| Formula | Space group | Case | Theory | Remark | Result |
|---|---|---|---|---|---|
| HfN₂Zn(112̄0) | P3m1 | 8.1 Å thick film | HSE06 | - | ionization potential 4.9 eV |
| Y3Ag2Al7 | C2/m | Cd substituting for Al (6-fold site), 1 in 21 | LDA | - | density of states within about 0.4 eV of the Fermi energy 0.399 states/eV per atom |
| BiGaO₃(010) | Pmc2₁ | 11.8 Å thick film | PBEsol | - | ionization potential 5.3 eV |
| Ir(311) | - | 3.5 Å thick film | r²SCAN | - | avg. NN distance r_NN 2.543 Å; height difference between the highest and lowest nuclei in the film 2.031 Å; separation of the closest pair of atoms 2.531 Å |
| Ta3C2 | R-3m | (11-20) surface, 10.9 Å film | HSE06 | doubtful: it includes the strain energy of another functional's geometry | E_surf 3.8 J m⁻² |
| B19 VPt | Pmma | (001) surface, 19.0 Å film | PBEsol | - | E_surf 2.3 J m⁻² |
| AlGa₆N₇ | Cm | - | HSE06 | - | calculated largest eigenvalue gap in the neighborhood of the Fermi level 3.306 eV; calculated highest occupied to lowest unoccupied eigenvalue gap 3.306 eV |
| InO₄V-V | - | Hf substitutional on vanadium, substituted fraction x = 1/4 | r²SCAN | doubtful | calculated largest eigenvalue gap in the neighborhood of the Fermi level 1.592 eV |